crystal, space group, theory, result
Hg2Mg5S7, No. 119, DFT-PBEsol, formation energy from the elements -1.07 eV atom⁻¹
Ta3Ru3Ga2, R3m, HSEsol, average volume per atom 14.8 Å³/atom